First-principles data

compound & symmetry & theory & remark & energy of mixing from WPt2 and MoPt2 in the Immm structure [meV/atom] \\
\hline
monoclinic ordered Mo$_{0.5}$W$_{0.5}$Pt$_2$ & C2/m, #12 & TM & doubtful: it includes the strain energy of another functional's geometry & -1.769 \\